First-principles data

Ga2TeSe (P3m1), neutral Te vacancy (site 2 of 2), 32-atom cell, from the pure elements by DFT (LDA) (remark: doubtful: it includes the strain energy of another functional's geometry) → defect formation energy 2.42 eV
tetragonal GeSi2C2Sn (I-4m2, tetragonal), neutral germanium-on-silicon antisite defect, 30-atom simulation cell, with respect to the elemental phases by MACE-MPA-0 (machine-learned potential) (remark: doubtful: it relaxed to a cell whose proportions differ from the given one's by over 8%) → defect formation energy 0.35 eV
tetragonal MoGeSi (I4mm, tetragonal), neutral germanium-on-molybdenum antisite defect, 27-atom simulation cell, with respect to the elemental phases by DFT (PBE) → defect formation energy 4.54 eV
orthorhombic Ge3Si3N8 (Imm2, orthorhombic), neutral germanium vacancy (4-fold site), 28-atom simulation cell, with respect to the elemental phases by PBE+D3 (remark: doubtful: it includes the strain energy of another functional's geometry) → defect formation energy 7.88 eV